When acetic acid adsorbed on amorphous HfO2 with 6.7 F per nm² (adsorbed as the whole molecule, 0.84 per square nanometre) is calculated with r2SCAN+rVV10 (remark: one small patch, and a learned potential made the glass; the surface is metastable, as it has a lower form; at best metastable, as a reacted form is lower in r2SCAN+rVV10; a bond of the surface opens), the d_min(O_ads-Hf_surf) is 2.13 Å, the smallest H-acceptor separation among adsorbate-donated O-H···F hydrogen bonds is 1.56 Å, the largest C-O bond length change upon adsorption is -0.057 Å, the largest O-H bond length change upon adsorption is 0.034 Å and the largest change in C–C bond distance upon adsorption is -0.016 Å.